Calculations on C₇H₇NS₄W (#2) with r2SCAN+rVV10 yield an electrons per atom (filled shells, C 2p) of 2.8, a band centre from the valence band top (filled shells, C 2p) of -5.39 eV, an electrons per atom (filled shells, S 3p) of 4.3 and a band centre from the valence band top (filled shells, S 3p) of -2.02 eV.

With DFT-r2SCAN, we obtain for LaZrIr2Zn (I-4m2) an electrons per atom (filled shells, La 5d) of 2.1, a band centre from the Fermi level (filled shells, La 5d) of -2.79 eV, an electrons per atom (filled shells, La 4f) of 0.2, a band centre from the Fermi level (filled shells, La 4f) of -2.12 eV, an electrons per atom (filled shells, Zr 4d) of 3.1 and a band centre from the Fermi level (filled shells, Zr 4d) of -2.57 eV.

With DFT-r2SCAN, we obtain for La10Bi8O27 (P1) an electrons per atom (filled shells, La 5d) of 1.1, a band centre from the valence band top (filled shells, La 5d) of -2.83 eV, an electrons per atom (filled shells, La 4f) of 0.2, a band centre from the valence band top (filled shells, La 4f) of -1.88 eV, an electrons per atom (filled shells, Bi 6s) of 1.6 and a band centre from the valence band top (filled shells, Bi 6s) of -8.94 eV.

With r2SCAN+rVV10, we obtain for Zr₂MgRb₂Se₆ (#12) an electrons per atom (filled shells, Rb 4p) of 6.0, a band centre from the valence band top (filled shells, Rb 4p) of -10.94 eV, an electrons per atom (filled shells, Zr 4d) of 2.6, an electrons per atom (filled shells, Se 4p) of 4.9 and a band centre from the valence band top (filled shells, Se 4p) of -2.07 eV.

With DFT-r2SCAN, we obtain for CuAg12In3 (P4/mmm) an electrons per atom (filled shells, Cu 3d) of 9.8, a band centre from the Fermi level (filled shells, Cu 3d) of -2.33 eV, an electrons per atom (filled shells, Ag 4d) of 9.8, a band centre from the Fermi level (filled shells, Ag 4d) of -5.08 eV, an electrons per atom (filled shells, In 5s) of 1.4 and a band centre from the Fermi level (filled shells, In 5s) of -5.98 eV.

With DFT-r2SCAN, we obtain for TiCrNaS₄ (#8) an electrons per atom (filled shells, Cr 3d) of 4.7, a band centre from the valence band top (filled shells, Cr 3d) of -2.16 eV, an electrons per atom (filled shells, Ti 3d) of 2.6, an electrons per atom (filled shells, S 3p) of 4.7 and a band centre from the valence band top (filled shells, S 3p) of -2.84 eV.

With r2SCAN+rVV10, we obtain for K2HgPt(CN)6·2H2O (P21/c) an electrons per atom (filled shells, H 1s) of 0.4 and a band centre from the valence band top (filled shells, H 1s) of -6.21 eV.

Calculations on Ni3AgSi6 (R-3m) with DFT-r2SCAN yield an electrons per atom (filled shells, Ni 3d) of 8.9, a band centre from the Fermi level (filled shells, Ni 3d) of -3.72 eV, an electrons per atom (filled shells, Ag 4d) of 9.7, a band centre from the Fermi level (filled shells, Ag 4d) of -5.36 eV, an electrons per atom (filled shells, Si 3p) of 2.9 and a band centre from the Fermi level (filled shells, Si 3p) of -4.91 eV.

With r2SCAN+rVV10, we obtain for elpasolite GdLiCs₂Br₆ an electrons per atom (filled shells, Cs 5p) of 6.0, a band centre from the valence band top (filled shells, Cs 5p) of -6.52 eV, an electrons per atom (filled shells, Gd 5d) of 1.8, an electrons per atom (filled shells, Gd 4f) of 7.1, a band centre from the valence band top (filled shells, Gd 4f) of -3.64 eV and an electrons per atom (filled shells, Br 4p) of 5.6.

With r2SCAN+rVV10, we obtain for HgTlO (#12) an electrons per atom (filled shells, O 2p) of 5.0 and a band centre from the valence band top (filled shells, O 2p) of -2.97 eV.

Calculations on CuRh₄Sc₅ (#123) with DFT-r2SCAN yield an electrons per atom (filled shells, Sc 3d) of 1.8, a band centre from the Fermi level (filled shells, Sc 3d) of -2.49 eV, an electrons per atom (filled shells, Rh 4d) of 8.4, a band centre from the Fermi level (filled shells, Rh 4d) of -2.86 eV, an electrons per atom (filled shells, Cu 3d) of 9.7 and a band centre from the Fermi level (filled shells, Cu 3d) of -3.26 eV.

Calculations on C₁₅H₈FNO₂ (#2) with r2SCAN+rVV10 yield an electrons per atom (filled shells, C 2p) of 2.6, a band centre from the valence band top (filled shells, C 2p) of -5.31 eV, an electrons per atom (filled shells, H 1s) of 0.7, a band centre from the valence band top (filled shells, H 1s) of -6.35 eV, an electrons per atom (filled shells, O 2p) of 4.4 and a band centre from the valence band top (filled shells, O 2p) of -4.56 eV.

With DFT-r2SCAN, we obtain for RhAu3Zn7 (Cmcm) an electrons per atom (filled shells, Rh 4d) of 8.8, a band centre from the Fermi level (filled shells, Rh 4d) of -2.35 eV, an electrons per atom (filled shells, Au 5d) of 9.8, a band centre from the Fermi level (filled shells, Au 5d) of -5.21 eV, an electrons per atom (filled shells, Zn 3d) of 10 and a band centre from the Fermi level (filled shells, Zn 3d) of -7.65 eV.

With DFT-r2SCAN, we obtain for Al₉Pd₃Y₂ (#15) an electrons per atom (filled shells, Y 4d) of 2.5, a band centre from the Fermi level (filled shells, Y 4d) of -2.85 eV, an electrons per atom (filled shells, Pd 4d) of 9.3, a band centre from the Fermi level (filled shells, Pd 4d) of -4.99 eV, an electrons per atom (filled shells, Al 3p) of 2.1 and a band centre from the Fermi level (filled shells, Al 3p) of -4.25 eV.

With DFT-r2SCAN, we obtain for ZnLa₈ (#139) an electrons per atom (filled shells, La 5d) of 2.4, a band centre from the Fermi level (filled shells, La 5d) of -0.95 eV, an electrons per atom (filled shells, La 4f) of 0.1, a band centre from the Fermi level (filled shells, La 4f) of -0.61 eV, an electrons per atom (filled shells, Zn 3d) of 10 and a band centre from the Fermi level (filled shells, Zn 3d) of -6.86 eV.

Calculations on AgMnLaGe₂ (#119) with DFT-r2SCAN yield an electrons per atom (filled shells, La 5d) of 2.2, a band centre from the Fermi level (filled shells, La 5d) of -2.66 eV, an electrons per atom (filled shells, La 4f) of 0.2, a band centre from the Fermi level (filled shells, La 4f) of -1.79 eV, an electrons per atom (filled shells, Mn 3d) of 5.5 and a band centre from the Fermi level (filled shells, Mn 3d) of -3.40 eV.